Simulation summary

1. O2 P1 in C2: optPBE-vdW atomic volume 16.2 Å³ per atom